DFT results

## Pb4TiRuO8 (space group Cmmm, no. 65)
LAK results
largest spin moment on one atom: 1.505 μB

## K4TiVF10 (space group C2/m, no. 12)
N12 results
largest spin moment on one atom: 2.074 μB

## Zn3MnO4 (space group Pmmm, no. 47)
HSE06 hybrid DFT results
largest spin moment on one atom: 4.398 μB

## SeO4 (space group C2/c, no. 15)
HSE06+D3(BJ) results
remark: not the ground state
largest spin moment on one atom: 0.544 μB

## Na2LiFeH6 (space group P-3m1, no. 164), 120° spin-spiral state
DFT (PBEsol) results
largest spin moment on one atom: 1.091 μB
energy relative to the parallel start: 2.531 meV per Fe atom

## MoBr4 (space group C2/m, no. 12), +1.6% uniaxial strain parallel to [001]
r2SCAN+rVV10 results
largest spin moment on one atom: 0.830 μB

## ordered CaCuCrTe0.5S2.5 (space group Pm, no. 6)
DFT-LDA results
largest spin moment on one atom: 2.752 μB

## OsCl4 (space group Cmmm), -1% biaxial strain in the (001) plane
rev-vdW-DF2 results
largest spin moment on one atom: 1.269 μB
energy relative to the unstrained cell: 1.025 meV/atom
mean in-plane stress, positive in tension: -0.409 GPa